DFT results

compound & space group & case & expt. & theory & remark & result \\
\hline
GeSe & - & ultrathin sheet & - & LAK & - & calculated direct band gap 2.852 eV \\
TaNbAsP & P3m1 & +3.6% shear strain between [11-20] and [0001] & - & RPBE & doubtful & average electron speed at the Fermi level 2.888 10⁵ m/s \\
CuVAsO6 & Cc & - & - & SevenNet-l3i5 (machine-learned potential) & without LO-TO splitting & highest phonon wavenumber at q = 0 (without LO–TO splitting) 892 1/cm \\
MnCo7 & Cmm2, No. 35 & +3% [100] uniaxial strain, lateral dimensions fixed & - & r2SCAN & - & net spin moment 1.98 μB per atom \\
LiIO3 & P6_3, No. 173 & - & band gap 4.37 eV (298 K) & HSE06@PBE & - & calculated E_gap 4.62 eV \\
Cd3Mn2Te5 & R-3m & +2.25% uniaxial strain along [11-20] & - & PBEsol & not the ground state & electronic DOS in a window of about ±0.2 eV centered on the Fermi energy 0.407 states/eV per atom; spin polarization ratio near the Fermi energy 11.99 %; maximum spin magnetic moment on a single atom 4.098 μ_B; energy relative to the unstrained structure 2.488 meV per atom; uniaxial stress σ (positive in tension) 1.406 GPa \\
TaNbO5 & I4mm, No. 107 & - & - & PBE & - & calculated E_gap 1.34 eV \\
Si5Ge4Sn & R3m & at 4 GPa & - & LAK & doubtful: so small a gap may close between the k-points & calculated E_gap 0.04 eV \\
CaCu2O4 & I4_1/a, No. 88 & (001) biaxial strain, ε = -3% & - & r2SCAN & - & V/N 10.5 Å³ per atom \\
Ag6AsPS6 & R3, No. 146 & +2.4% uniaxial deformation along [0001] & - & PBEsol & - & CBM effective mass 0.45 m_0 \\
ordered InP0.5As0.25Sb0.25 & Pm, No. 6 & - & - & PET-OMat-S+D3(BJ) (machine-learned potential) & - & elastic-constant Debye temperature TD 237.8 K \\
PdSeS & Pca21 & +0.8% biaxial strain in the (001) plane & - & rev-vdW-DF2 & - & V/N 19.9 Å³ per atom \\
In2GaAsSb2 & Imm2, No. 44 & (010) biaxial strain, ε = +1.2% & - & r2SCAN & - & lowest optical phonon frequency at Γ (imaginary shown as negative) 44.22 1/cm \\
Rb2CuSbCl6 & P-3m1, No. 164 & under 4.5 GPa pressure & - & PBEsol & - & lattice parameter along the a axis 6.828 angstrom; cell length c 5.744 angstrom; mass density 4.074 g/cm^3; mean nearest-neighbour (NN) spacing 2.679 angstrom; shortest Sb–neighbor distance in the first coordination shell 2.597 angstrom; distance from Sb to its farthest first-shell neighbor 2.597 angstrom \\
WO3 & Cmcm, No. 63 & [001]–[100] shear strain: +4.5% & - & PBE & doubtful & hole effective mass (harmonic mean over directions) 1.644 m_0 \\
L10 AuCu & P4/mmm, No. 123 & (001) in-plane biaxial strain of +1%, no out-of-plane cell relaxation & - & EAM (force field) & - & lowest optical phonon frequency at Γ (imaginary shown as negative) 141.1 1/cm \\